## Mo4Nb5 in I4/mmm, #139, (100) surface plane, slab thickness = 14.4 Å
HSE03 results
calculated band-gap energy: 0.00 eV